First-principles data

Compound & Symmetry & Case & Theory & Remark & ⁸⁹Y Fermi contact coupling a_iso [MHz] & Anisotropic ⁸⁹Y hyperfine parameter b (A∥ = a + 2b) [MHz] \\
\hline
cubic Y2O3 & Ia-3 & Zr on Y's site, charge 0, spin 1/2, on the Y site with 6 O at a mean 2.28 Å, about C3 symmetry, nucleus: Y with 6 O at 2.24 to 2.34 Å, 3.81 Å from the atom with the most spin, mean of 3 alike & HSE06 & hardly checked against measurements for such a metal; the isotropic part lacks core polarization & -1.20 & -1.10 \\